Ir2As2TeSe (P21)
functional: HLE16
remark: doubtful
mean electronic dielectric constant ε_∞: 20.98
zero-frequency electronic refractive index (directional average): 4.580

tetragonal NaAgZnSnS₄ (I4̄)
functional: DFT (PBEsol)
remark: doubtful
mean electronic dielectric constant ε_∞: 6.393
zero-frequency electronic refractive index (directional average): 2.528

cubic Mg₆SnO₈ (Fm3̄m)
functional: DFT (PBEsol)
mean electronic dielectric constant ε_∞: 3.269
zero-frequency electronic refractive index (directional average): 1.808
birefringence (n_e − n_o): 0.000

pyrite-type ZnSe₂
functional: DFT (PBEsol)
remark: doubtful
mean electronic dielectric constant ε_∞: 13.82
zero-frequency electronic refractive index (directional average): 3.718

hexagonal RbZnP (P6₃/mmc)
functional: PBEsol+U
remark: doubtful
mean electronic dielectric constant ε_∞: 8.046
zero-frequency electronic refractive index (directional average): 2.837

monoclinic SrCaAuO₂Cl (P2/m)
functional: DFT (PBEsol)
mean electronic dielectric constant ε_∞: 4.031
zero-frequency electronic refractive index (directional average): 2.008

rhombohedral HgB₂SnO₆ (R3̄)
functional: DFT (PBEsol)
mean electronic dielectric constant ε_∞: 4.137
zero-frequency electronic refractive index (directional average): 2.034

cubic ordered KI₀.₇₅Cl₀.₂₅ (Pm3̄m)
functional: DFT (PBEsol)
mean electronic dielectric constant ε_∞: 2.793
zero-frequency electronic refractive index (directional average): 1.671
birefringence (n_e − n_o): 0.000

tetragonal ordered Hg₀.₅Zn₀.₅Se (I4̄2d)
functional: HLE16
remark: doubtful
mean electronic dielectric constant ε_∞: 6.741
zero-frequency electronic refractive index (directional average): 2.596

monoclinic PbGeN₆Br₂ (Pm)
functional: DFT (PBEsol)
mean electronic dielectric constant ε_∞: 5.696
zero-frequency electronic refractive index (directional average): 2.387

monoclinic MgAlGaO₄ (Cm)
functional: r2SCAN+D3(BJ)-ATM
mean electronic dielectric constant ε_∞: 3.254
zero-frequency electronic refractive index (directional average): 1.804

monoclinic Zn₂Ge₂SbP₃ (C2)
functional: DFT (PBEsol)
remark: doubtful
mean electronic dielectric constant ε_∞: 15.07
zero-frequency electronic refractive index (directional average): 3.881

cubic NaSr₄Ta₃O₁₂ (Im3̄m)
functional: DFT (PBEsol)
mean electronic dielectric constant ε_∞: 4.589
zero-frequency electronic refractive index (directional average): 2.142
birefringence (n_e − n_o): 0.000

triclinic RbCdSbBr₅Cl (P1)
functional: DFT (PBEsol)
mean electronic dielectric constant ε_∞: 3.647
zero-frequency electronic refractive index (directional average): 1.910

CdSnO3 (R3c)
functional: DFT (PBEsol)
remark: doubtful
mean electronic dielectric constant ε_∞: 5.306
zero-frequency electronic refractive index (directional average): 2.303

tetragonal CsAgCdTe₂ (I4̄m2)
functional: DFT (PBEsol)
remark: doubtful
mean electronic dielectric constant ε_∞: 7.569
zero-frequency electronic refractive index (directional average): 2.751

GaB2P2Sb (P3m1)
functional: HLE16
remark: doubtful
mean electronic dielectric constant ε_∞: 9.508
zero-frequency electronic refractive index (directional average): 3.083

NaRhSe2 (R3m)
functional: DFT (PBEsol)
remark: doubtful
mean electronic dielectric constant ε_∞: 15.59
zero-frequency electronic refractive index (directional average): 3.949

Y2TaNbN4O2 (C2)
functional: DFT (PBEsol)
mean electronic dielectric constant ε_∞: 10.52
zero-frequency electronic refractive index (directional average): 3.244

tetragonal Cs₂OsO₂Cl₄ (I4/mmm)
functional: SG4
mean electronic dielectric constant ε_∞: 2.683
zero-frequency electronic refractive index (directional average): 1.638

orthorhombic BaPbZr₂O₆ (Imm2)
functional: DFT (PBEsol)
mean electronic dielectric constant ε_∞: 5.524
zero-frequency electronic refractive index (directional average): 2.350

monoclinic YSc₃Al₄N₈ (Cm)
functional: r2SCAN+D3(BJ)-ATM
mean electronic dielectric constant ε_∞: 7.123
zero-frequency electronic refractive index (directional average): 2.669

monoclinic KHgS (C2/m)
functional: DFT (PBEsol)
remark: doubtful
mean electronic dielectric constant ε_∞: 6.527
zero-frequency electronic refractive index (directional average): 2.555

monoclinic HfZr₃S₆Se₂ (P2/m)
functional: GAM
remark: doubtful
mean electronic dielectric constant ε_∞: 9.361
zero-frequency electronic refractive index (directional average): 3.060

LiAlSe2 (I-42d)
functional: DFT (PBEsol)
mean electronic dielectric constant ε_∞: 5.111
zero-frequency electronic refractive index (directional average): 2.261
birefringence (n_e − n_o): 0.051

tetragonal CaZnSi₂N₄ (I4̄)
functional: DFT (PBEsol)
mean electronic dielectric constant ε_∞: 5.385
zero-frequency electronic refractive index (directional average): 2.321
birefringence (n_e − n_o): -0.048

tetragonal K₃ZnH₅ (I4/mcm)
functional: DFT (PBEsol)
mean electronic dielectric constant ε_∞: 3.123
zero-frequency electronic refractive index (directional average): 1.767
birefringence (n_e − n_o): 0.019

Cs3RbTe2Cl8Br4 (P-4m2)
functional: DFT (PBEsol)
mean electronic dielectric constant ε_∞: 3.660
zero-frequency electronic refractive index (directional average): 1.913
birefringence (n_e − n_o): 0.102

rhombohedral Be₄SeO₇ (R3)
functional: DFT (PBEsol)
mean electronic dielectric constant ε_∞: 4.870
zero-frequency electronic refractive index (directional average): 2.207
birefringence (n_e − n_o): -0.019

KLiCd3O4 (Cm)
functional: DFT (PBEsol)
remark: doubtful
mean electronic dielectric constant ε_∞: 5.244
zero-frequency electronic refractive index (directional average): 2.290

RbCdInIBr5 (P1)
functional: DFT (PBEsol)
mean electronic dielectric constant ε_∞: 3.453
zero-frequency electronic refractive index (directional average): 1.858

Fr3Cu3Sb2 (R-3m)
functional: DFT (PBEsol)
remark: doubtful
mean electronic dielectric constant ε_∞: 8.091
zero-frequency electronic refractive index (directional average): 2.844